CaY3In2 in Pmma, no. 51 | r2SCAN | bulk modulus K 51 GPa